Calculated properties

1. B(CH3)(SCH3)2 precursor at a process temperature of 350 °C: B3LYP-D3(BJ) saddle energies with OrbMol vibrations in transition-state theory log10 of the selectivity for oxide -0.67